Simulation summary

We ran HSE06+D3(BJ) on C6H2F4O2 (P21/c) (+3% biaxial strain in the (010) plane, other dimensions held) (remark: doubtful) and found that its harmonic mean of the directional hole effective masses is 3.426 m_e. We ran DFT-r2SCAN on Ta$_2$GaInO$_8$ (Cm) and found that its harmonic mean of the directional hole effective masses is 2.893 m_e. We ran DFT-PBEsol on ZnLi$_2$Br$_2$I$_2$ (P1) (under uniaxial strain of -1% in the [010] direction) and found that its harmonic mean of the directional hole effective masses is 0.989 m_e, its elastic strain energy is 0.087 meV/atom and its uniaxial stress (tension positive) is -0.092 GPa. We ran DFT-PBEsol on BaAs2O6 (C2/c) (+1.5% uniaxial strain along [001]) (remark: doubtful) and found that its harmonic mean of the directional hole effective masses is 1.751 m_e. We ran r2SCAN+rVV10 on Ge$_2$H$_2$Cl$_4$ (P2$_1$/c) (remark: doubtful) and found that its harmonic mean of the directional hole effective masses is 2.382 m_e. We ran r2SCAN+D3(BJ) on C$_{12}$H$_{12}$S$_4$ (P2$_1$/c) (under 3 GPa pressure) and found that its harmonic mean of the directional hole effective masses is 0.658 m_e. When Na2ScSbSe4 (#10) is calculated with DFT-PBEsol (remark: doubtful), the harmonic mean of the directional hole effective masses is 0.326 m_e. We ran DFT (LDA) on SnSb$_2$O$_6$ (P-31m) and found that its harmonic mean of the directional hole effective masses is 0.587 m_e. When C$_4$H$_4$N$_8$ (P2$_1$/c) (under 4 GPa pressure) is calculated with PBEsol+D3(BJ) (remark: doubtful), the harmonic mean of the directional hole effective masses is 2.152 m_e. When double perovskite TaLa$_2$NaO$_6$ is calculated with mTASK (remark: doubtful), the harmonic mean of the directional hole effective masses is 3.192 m_e. When AlInScN$_3$ (P3m1) (under uniaxial strain of -1.2% in the [0001] direction) is calculated with LAK, the harmonic mean of the directional hole effective masses is 0.633 m_e. When Rb2K2Ag2AsP (P1) (P1 order with 67% unlike pairs) is calculated with AM05 (remark: doubtful), the harmonic mean of the directional hole effective masses is 2.526 m_e. When Ga$_2$B$_2$P$_3$Sb (R3m) (biaxially strained by +3% in the (0001) plane) is calculated with DFT-PBEsol (remark: doubtful: the gap is so narrow that the bands may be inverted), the harmonic mean of the directional hole effective masses is 0.206 m_e. We ran DFT-PBEsol on ZnPdCs$_2$Br$_6$ (I4/mmm) and found that its harmonic mean of the directional hole effective masses is 1.367 m_e and its 50th-percentile optical transition energy is 3.521 eV. When LuLiS$_2$ (R-3m) is calculated with DFT-r2SCAN, the harmonic mean of the directional hole effective masses is 0.872 m_e. When Sr$_4$Sb$_2$S (I4/mmm) is calculated with DFT (LDA), the harmonic mean of the directional hole effective masses is 0.267 m_e.